[ωB97M-V//ωB97X-D3(BJ)] gas-phase dissociation EtCpH → EtCp + H, parent molecule: 1-ethylcyclopentadiene (remark: not checked against measurements): bond dissociation energy at 0 K = 3.39 eV
[r2SCAN on r2SCAN+rVV10 geometries] Si0.5Ge0.5(100)-(2×1), with one H on each dimer atom, reacted butanal (turned into C4H9O (with H from the slab, on Si)), coverage 0.82 per nm² (remark: one random arrangement of the alloy; other products may be lower): shift of the vacuum level by the adsorbate (relative to the adsorbate-free surface) = -0.12 eV
[PBE0-D3(BJ)/SMD//B3LYP-D4] Ge-Ge bond-breaking step in germanium etching by aqueous F⁻ (cluster model GeH2(OH)-GeH3), 3 extra explicit H2O, [etchant] = 1 M, associative pathway (remark: this method missed its lab check; no saddle was found, so a constrained structure stands in for it): Gibbs energy of the first transition state relative to the separated reactants (Ge-F forms, 25 °C) = 101.6 kJ/mol
[PBE0-D3(BJ)//ωB97X-D3(BJ)] GaHBr + H channel of gas-phase GaH2Br dissociation (remark: not checked against measurements): bond dissociation energy at 0 K = 3.14 eV
[r²SCAN] InGaZnO4 (amorphous, low density, 5.53 g/cm³), O atom (bonded to 3 In and 1 Zn at 2.01 to 2.42 Å), defect-free, melt-quenched sample 8 (remark: such values missed their lab check; a learned potential made the glass): quadrupole coupling C_Q of ¹⁷O = -2.03 MHz, field-gradient asymmetry η = 0.46
[B3LYP-D4/C-PCM] intermediate for Al-O bond breaking in wet etching of Al2O3 by aqueous H2PO4⁻ (cluster model Al(OH)2(H2O)-OAl(OH)2(H2O)), 3 further explicit waters, etchant at 1 mol/L, a path on which the metal first binds the new group; at this point: with the bond whole and a new group other than water on the metal: Al-O distance (bond to the leaving group) = 1.800 Å
[CCSD(T)//PBE0-D3(BJ)] gas-phase reaction CF3I → CF2I + F: bond dissociation enthalpy at 298 K = 497.7 kJ/mol
[rev-vdW-DF2 on r2SCAN+rVV10 geometries] one Zr atom on free-standing monolayer 1H-MoS2 with one S vacancy in the upper face (remark: not checked against measurements): barrier to pass through the sheet from where it lands (from above) = 5.21 eV, barrier to pass through the sheet from where it lands (from below) = 1.87 eV
[PBEsol ΔSCF on r2SCAN+rVV10 geometries] uncovered (111) face of CoSi2 with a terminal silicon–cobalt–silicon trilayer, C atom (bonded to 3 H and C; C-C 1.52 Å) of intact adsorbed acetylacetone (enol), 0.91 nm⁻² coverage (remark: not checked against measurements): core-level C 1s binding-energy shift (relative to C bonded to 3 H and C in gaseous Hacac, 1.50 Å from its heavy neighbour, after adding the adsorbate-free surface's work function) = -1.37 eV
[HSE06] zinc-blende SiC, silicon vacancy, 3C polytype, charge -1, spin 3/2, about Td symmetry, nucleus: Si with 4 C at 1.88 to 1.89 Å, 3.58 Å from the atom with the most spin, mean of 6 alike (remark: the isotropic part lacks core polarization): isotropic ²⁹Si hyperfine coupling a = 0.48 MHz, axial ²⁹Si hyperfine coupling b (A∥ = a + 2b) = -0.12 MHz
[ωB97M-V//ωB97X-D3(BJ)] the gas-phase dissociative electron attachment e⁻ + Ir(PF3)2 → Ir(PF3) + PF3⁻ (remark: not checked against measurements): thermochemical threshold energy at 0 K = 1.71 eV
[transition-state theory on rev-vdW-DF2//r2SCAN+rVV10] amorphous HfO2 with 6.7×10¹⁴ OH/cm², reaction O-H* + Hf(NMe2)4 → O-Hf(NMe2)3* + HNMe2 (Hf(NMe2)4 = tetrakis(dimethylamido)hafnium) at a full inhibitor layer of 3-hexyne (bound by hexyne + H* → C6H11*; 2.5 per nm²), less one molecule per cell,, A = 1.19 nm², P = 10 Pa (remark: not checked against measurements; one patch of a glass that a learned potential made; with estimated vibrations): log10 of the net rate per site in s⁻¹, ignoring competing reactions (150 °C) = -1.7, log10 of the net rate per site in s⁻¹, ignoring competing reactions (250 °C) = -2.8, log10 of the net rate per site in s⁻¹, ignoring competing reactions (350 °C) = -3.4
[r2SCAN+rVV10] HfF4(100), reaction HfH4* → Hf vacancy + HfH4(g) at a top Hf atom (originally bonded to 6 F), 1.52 nm² cell (remark: not checked against measurements): desorption energy of the etch product = 4.33 eV
[RPBE on r2SCAN geometries] Ag (Fm-3m, No. 225), scandium on the silver sublattice at the γ_us configuration for (111) slip by 1/6[11-2] (remark: not checked against measurements): segregation energy (on the site nearest the fault plane, negative if bound) = -0.001 eV
[r2SCAN+rVV10] SiO2 (amorphous, dried, strained exposed Si, 1.4 free OH/nm²), reaction Mo(CO)6 → Mo(CO)5* + CO, in-plane cell area 1.45 nm² (remark: one patch of a glass that a learned potential made; the slab has a lower form): Bader charge of the reacting O atom at the transition state = -1.46 e, Bader charge of the reacting Mo atom at the transition state = 1.42 e, Bader charge of the reacting C atom at the transition state = 1.11 e
[RPBE//rev-vdW-DF2] atomic Al adsorbed on Al-terminated θ-CuAl2(001) precovered with 15.7 Al per nm², 1.46 nm² cell (remark: the same calculation in rev-vdW-DF2 missed its lab check on clean surfaces; the surface itself rearranges): formation energy (against Al(s)) = 0.16 eV, change in adsorption energy from the clean surface (positive if weaker) = 0.12 eV
[LDA] Hf0.5Zr0.5O2:(Ca,Nb) in the polar Pca2₁ phase, on 6.25% and 12.5% of cation sites respectively, zero stress, single Hf13Zr13Nb4Ca2O64 SQS, single domain, axis 1 ∥ long axis, axis 3 ∥ P (fluorite reference) (remark: not checked against measurements): elastic constant C11 = 389 GPa, elastic constant C22 = 380 GPa, elastic constant C33 = 357 GPa, elastic constant C23 = 130 GPa, elastic constant C13 = 125 GPa, elastic constant C12 = 158 GPa
[rev-vdW-DF2] an adlayer of atomic C on Si-terminated C54-TiSi2(111), 1.36 nm² cell (remark: not checked against measurements; the surface itself rearranges): mean formation energy per adsorbate (5.1 per nm², against CH4(g) and H2(g)) = 1.63 eV, mean formation energy per adsorbate (6.6 per nm², against CH4(g) and H2(g)) = 1.74 eV, mean formation energy per adsorbate (10.3 per nm², against CH4(g) and H2(g)) = 1.95 eV, mean formation energy per adsorbate (11.7 per nm², against CH4(g) and H2(g)) = 2.08 eV
[rev-vdW-DF2] clean cobalt (0001) surface, ordered monolayer of the thiol C4H10S (R-SH → RS* + ½ H2, R = butyl), molecular coverage 4.76 nm⁻², 1 per periodic cell (remark: this kind of calculation missed its lab check; such tilts were far too large): tilt of the tails from the surface normal = 43 degrees
[scalar-relativistic r2SCAN] pair of neutral O and Ba atoms in vacuum, spin treatment: unrestricted, state: lowest found: net number of unpaired spins (0.7 Å apart) = 0.00, net number of unpaired spins (0.8 Å apart) = 0.00, net number of unpaired spins (0.9 Å apart) = 0.00, net number of unpaired spins (1 Å apart) = 0.00, net number of unpaired spins (1.1 Å apart) = 0.00, net number of unpaired spins (1.2 Å apart) = 0.00
[r2SCAN-D4//ωB97X-D3(BJ)] bimolecular oxidative-addition reaction between Pt(CH3)2(g) and CH3OH(g) producing PtH(CH3O)(CH3)2(g) (remark: the same calculation in ωB97M-V missed its lab check on activation energies): activation enthalpy at 298 K (from separated reactants, singlet path) = 40.9 kJ/mol
[ωB97M-V//ωB97X-D3(BJ)] reaction CHCl2Br(g) + e⁻ → CHClBr⁻(g) + Cl(g) (remark: not checked against measurements): thermochemical threshold energy at 0 K = 1.65 eV
[ωB97M-V//ωB97X-D3(BJ)] gaseous Ta(NEt2)⁺, rearranged, cation of: (diethylamido)tantalum (remark: a ground state's spin is unsure): ground-state spin multiplicity = 4
[transition-state theory on rev-vdW-DF2//r2SCAN+rVV10] TiN (100), bare, reaction Ru(tmm)(CO)3 → Ru(tmm)(CO)2* + CO* (Ru(tmm)(CO)3 = tricarbonyl(trimethylenemethane)ruthenium) at a full inhibitor layer of ethanethiol (bound by EtSH → C2H5S* + ½ H2; 5.0 per nm²), A = 1.78 nm², P = 10 Pa (remark: not checked against measurements; a higher saddle may lie on the way; from a constrained structure, not a true saddle; its electronic state is in doubt; with estimated vibrations): log10 of the rate constant of the reaction from the adsorbed state in s⁻¹ (250 °C) = -7.1